DFT results

When a pair of neutral Sr and In atoms in vacuum (energies in the center-of-mass system, collision at zero impact parameter, lowest state found) is calculated with scalar-relativistic r²SCAN (remark: not checked against measurements), the minimum interatomic separation R$_{min}$ in a collision at 1 eV is 2.389 Å, the minimum interatomic separation R$_{min}$ in a collision at 3 eV is 2.174 Å, the minimum interatomic separation R$_{min}$ in a collision at 10 eV is 1.850 Å, the minimum interatomic separation R$_{min}$ in a collision at 30 eV is 1.531 Å, the minimum interatomic separation R$_{min}$ in a collision at 100 eV is 1.198 Å and the minimum interatomic separation R$_{min}$ in a collision at 300 eV is 0.933 Å.
We ran r2SCAN meta-GGA on a Ga atom (bonded to 4 O; 3.39 Å from the defect) at an O vacancy (charge +2; the missing O was bonded to 2 Ga and 1 Zn; nearest metals Zn at 2.1 Å, Ga at 2.7 Å, Ga at 2.9 Å, Ga at 3.3 Å and Ga at 3.3 Å) in amorphous indium gallium zinc oxide with an atomic ratio of In:Ga:Zn = 1:2:1 (remark: not checked against measurements; a learned potential made the glass; includes a lasting rearrangement of the glass; without the cell's charged background, about 0.2 eV higher per unit of positive charge; with the core hole its sign may differ) and found that its Ga 1s BE shift (initial state only) vs. mean Ga BE of the defect-free film is -0.13 eV and its Ga 1s binding energy shift in the initial-state approximation, relative to the same atom without the defect is -0.28 eV.
When a Zr$_{\mathrm{i}}$ center in Si (net spin moment: 3 μB for charge +1, 2 μB for charge 0) is calculated with HSE06 hybrid DFT (remark: the spin is unsure; such barriers missed their lab check, and real ones can be far lower), the electron capture barrier from Marcus theory (initial charge state +1) is 0.20 eV and the hole capture barrier E$_{b}$ (classical, CCD, initial charge state q = 0) is 2.31 eV.
When a single Ir adatom on Co(0001) under 3% of biaxial tension is calculated with RPBE, the shortest adatom–Co bond length at the saddle point of the hop with the lowest activation energy is 2.33 Å, the height above the topmost atom of the clean surface at the saddle point of the lowest-barrier hop is 1.77 Å, the Bader partial charge at the lowest-barrier hop's transition state is -0.51 e and the absolute Hirshfeld spin moment of the adatom at the saddle point of the easiest hop is 1.47 μB.
When one Zn atom on free-standing monolayer 1T-HfS2 with two S vacancies, one in each face and as close as they can be (where it lands) is calculated with r²SCAN+rVV10 (remark: the spin state depends on the k-mesh), the Hirshfeld magnetic moment of Zn is 0.13 μB and the total magnetization is 0 μB.
We ran r2SCAN meta-GGA on an O atom (bonded to 1 In, 1 Ga and 1 Zn; 2.52 Å from the defect) at an O vacancy holding one H (charge -1; as H on metal; the missing O was bonded to 1 In, 1 Ga and 2 Zn; nearest metals Ga at 1.5 Å, Zn at 1.9 Å, Zn at 2.6 Å, In at 2.7 Å and Ga at 3.6 Å) in amorphous In-Ga-Zn oxide (In:Ga:Zn = 1:3:2) (remark: not checked against measurements; a learned potential made the glass; it may ionize in a larger cell; metals trap two of the electrons, and in HSE06 such forms are almost never as stable as charge +1; without the cell's charged background, about 0.2 eV higher per unit of positive charge; with the core hole its sign may differ) and found that its O 1s BE shift (initial state only) vs. mean O BE of the defect-free film is -0.47 eV and its O 1s binding energy shift in the initial-state approximation, relative to the same atom without the defect is -0.55 eV.
When gaseous Mo(CF3)F5 (name: pentafluoro(trifluoromethyl)molybdenum) is calculated with ωB97M-V without VV10//ωB97X-D3(BJ), the dipole moment is 0.09 D.
We ran r²SCAN-D4//ωB97X-D3(BJ) on gaseous ScBr2(NH2) (name: amidodibromoscandium) (remark: not checked against measurements) and found that its VIE is 9.72 eV, its IE_ad is 9.09 eV, its vertical electron affinity is 1.05 eV, its adiabatic electron affinity (AEA) is 1.26 eV and its vertical photodetachment energy of the anion is 1.45 eV.
When gaseous SiH3(OtBu)⁺ (doublet, cation of: (tert-butoxy)silane) is calculated with ωB97X-D3(BJ), the Hirshfeld charge of the silicon atom is 0.49 e, the Hirshfeld partial charge of each terminal H ligand at the Si center is -0.03 e, the Hirshfeld charge of the tert-butoxy group is 0.61 e, the Si Hirshfeld spin population is 0.02, the Hirshfeld spin population per terminal H on the central Si is 0.02 and the tert-butoxo ligand spin population (Hirshfeld analysis) is 0.94.
When the reaction Si* + F* + SiH4(g) → SiH* + SiH3F(g) at a top Si atom (originally bonded to 3 O and 1 F) on amorphous SiO$_{2}$ with 4.1 F/nm² (1.45 nm² surface cell) is calculated with ωB97M-V//r²SCAN+rVV10 (remark: not checked against measurements; one patch of a glass that a learned potential made), the energy change on ligand uptake is 0.25 eV.
When the elementary step HCOOH* + F* → HCOO* + HF* on W(110) is calculated with rev-vdW-DF2 (remark: not checked against measurements), the reaction energy E$_{rxn}$, non-interacting separate adsorbates is 0.52 eV.
We ran ωB97M-V/SMD//B3LYP-D4 with 12 explicit outer waters on [Mg(NO$_{3}$)(H$_{2}$O)$_{5}$]⁺ in aqueous solution (octahedral, singlet, ligand bound by 1 O; ligand, in any protonation state: nitrate) and found that its Σq_IAO(outer H2O) is 0.39 e.
When the reaction CHC* → CH* + C* on Al/Sc-terminated Al3Sc(111) precovered with 13.8 N per nm² (1.16 nm² cell) is calculated with RPBE//rev-vdW-DF2 (remark: the surface itself rearranges; the layer rearranges into a lower form than its reference; the layer has a lower arrangement that the search missed; the barrier may be too high, as the path starts above the reactants' lowest state; counts from the reactant's rearranged layer; the top may be too high, as its layer is in a higher form than the reactant's; the layer is metastable), the activation energy from the adsorbed reactant is 3.14 eV.
We ran scalar-relativistic LDA on a pair of neutral Nb and Ru atoms in vacuum (lowest electronic state found, relative to the separated-atom limit) (remark: not checked against measurements) and found that its pair potential V(r) at r = 1.3 Å is 29.88 eV, its pair potential V(r) at r = 1.4 Å is 13.54 eV, its pair potential V(r) at r = 1.5 Å is 3.645 eV, its pair potential V(r) at r = 1.6 Å is -2.174 eV, its pair potential V(r) at r = 1.8 Å is -7.054 eV and its pair potential V(r) at r = 2 Å is -7.708 eV.
We ran RPBE ΔSCF on r²SCAN+rVV10 geometries on a Xe atom (bonded to Ir of the surface) of reacted XeF2 (split into Xe (on Ir) and 2 × F (on Ir)) on Ir(111), with a quarter layer of O in fcc hollows (2×2) (coverage 0.98 per nm²) (remark: not checked against measurements; other products may be lower) and found that its ΔBE(Xe 3d5/2) vs. Xe bonded to 2 F in gas-phase XeF$_{2}$, after adding the work function Φ of the adsorbate-free surface is -4.58 eV.
We ran r²SCAN+rVV10 on the reaction O-Zr(NMe2)3* + H2O → O-Zr(NMe2)2(OH)* + HNMe2 (co-reactant's ligand exchange; following O-H* + Zr(NMe2)4 → O-Zr(NMe2)3* + HNMe2; the grafted Zr is bonded to one O and one OH of the surface) on OH-covered a-InGaZnO$_{4}$ with 6.9 OH nm⁻² (1.16 nm² surface cell) (remark: one patch of a glass that a learned potential made) and found that its ZPE correction to the activation barrier, relative to the adsorbed state is -0.12 eV, its ZPE contribution to the saddle-point energy relative to the separated reactants is 0.00 eV, its ΔZPE_ads before reaction is 0.11 eV and its change in the reaction energy on including ZPE, for separated reactants going to separated products is 0.09 eV.